| Crystal | Symmetry | Functional | Remark | Result |
|---|---|---|---|---|
| tetragonal Co4Sb5Zr5 | I-4m2 | r2SCAN | - | atomic volume 19.6 Å³/atom |
| orthorhombic F6VZr | Imma | r²SCAN+U | the magnetic order is undecided | maximum local magnetic moment 2.20 Bohr magnetons; magnetization 0.00 T; energetic preference for ferromagnetism over the lowest-lying alternative ordering -1 meV per magnetic atom |